crystal, symmetry, system, expt., theory, remark, result
Ba₄Hf₃O₁₀ (barium hafnium oxide), I4/mmm, -, -, HSE06 hybrid DFT, -, calculated least direct gap 5.29 eV; density 7.88 g/cm³; energy above competing phases 0 meV/atom
CdZn₂Te₃ (cadmium zinc telluride), Cc, -, -, DD-RSH-CAM with spin-orbit coupling, -, calculated band gap 2.16 eV
Ti4MoCo, P3m1, -, -, r2SCAN meta-GGA, -, formation energy -0.10 eV per atom
NaV₄O₈ (sodium vanadium oxide), Cm, -, -, r²SCAN+U, -, density 4.07 g/cm³; energy above competing phases 47 meV/atom
CdI2-type nickel dioxide, -, -, -, G0W0 from r²SCAN, -, "calculated excess of the least direct gap over the band gap by G0W0, before the exciton 0.23 eV"
Cs₂Hg₃I₈ (cesium mercury iodide), Cm, "gap: HSE06, wavelength: 589, thickness: 500", -, "r²SCAN with independent particles and HSE06's gap, where absorption reaches 1 per μm", -, photon energy at which absorption reaches 1 per μm 2.75 eV
Sr4NiRe2O12, R-3m, -, -, a test of r²SCAN's magnetic order (no splitting calculated), not an altermagnet, mean altermagnetic splitting in HSE06 0.000 eV
hexagonal gallium(III) phosphide, -, -, "GaP (zincblende, F-43m): formation enthalpy -100.4 kJ/mol (298.15 K)", r²SCAN+rVV10, -, formation energy -0.51 eV per atom
rock-salt iron monohydride, -, -, "bulk modulus 99 GPa (γ, 300 K, third-order Birch-Murnaghan fit to 12-54 GPa decompression data, extrapolated to zero pressure, XRD compression)", r2SCAN meta-GGA, -, bulk modulus 166 GPa
LiMgAs, F-43m, -, -, r2SCAN meta-GGA, -, shear modulus 6 GPa; Young's modulus 17 GPa
VCo₂Pd intermetallic, R-3m, transition: Curie, -, r²SCAN linear response, -, mean-field Curie temperature by linear response 1275 K; Curie-Weiss temperature by linear response -1677 K; magnon bandwidth by linear response 598 meV; spin-wave stiffness by linear response 1978 meV Å²
SnVO₄ (tin vanadium oxide), I4₁md, (100) facet, -, r2SCAN meta-GGA, -, surface energy 0.65 J/m²
Fe₁₁Si₅ (iron silicide), Pm-3m, -, -, r2SCAN meta-GGA, the magnetic order is undecided, net magnetic moment 0.99 μB per atom
Ag2TeS3, Cc, -, -, the RPA on a reaction (on r²SCAN's orbitals), -, energy to give off solid S by the RPA 0.07 eV per S atom
ordered In₀.₇₅Ga₀.₂₅Te, I-42m, -, -, G0W0 from HSE06 with spin-orbit coupling, -, inversion energy by G0W0 (negative if inverted) 1.73 eV; margin of the class by G0W0 1.73 eV
MnO₈P₂W, P2₁/m, -, -, r²SCAN+U, -, largest atomic moment 4.14 μB; magnetisation 0.00 T; lead of parallel spins over the best other order -14 meV per magnetic atom
ordered Sr₀.₅Ca₀.₅O, P4/mmm, -, -, HSE06 hybrid DFT, -, calculated least direct gap 4.94 eV
MnGe (manganese monogermanide), P6₃/mmc, (10-10) facet, -, r2SCAN meta-GGA, -, surface energy 1.26 J/m²
Li₂BeCl₄ (lithium beryllium chloride), Pnma, -, -, r2SCAN meta-GGA, -, density 2.07 g/cm³; energy above competing phases -11 meV/atom; cohesive energy 3.64 eV/atom
AsCuF₇, Imma, -, -, r²SCAN+U, -, density 3.59 g/cm³; energy above competing phases -16 meV/atom
TiNb₅C₄ (titanium niobium carbide), R-3m, -, -, r2SCAN meta-GGA, -, density 7.29 g/cm³; energy above competing phases 1 meV/atom; cohesive energy 7.43 eV/atom; states at Fermi level 0.35 per eV per atom
anti-Ruddlesden-Popper OP₂Sr₄, -, -, -, derived from G0W0 from HSE06, -, widening of HSE06's gap by G0W0 0.65 eV
half-Heusler BiCoZr(111) surface, -, no spin, -, r²SCAN+rVV10, may be polar, surface energy 1.92 J/m²
thortveitite (Sc2Si2O7), C2/m, -, density 3.3 g/cm³ (thortveitite), r2SCAN meta-GGA, -, density 3.39 g/cm³; energy above competing phases -31 meV/atom; cohesive energy 6.83 eV/atom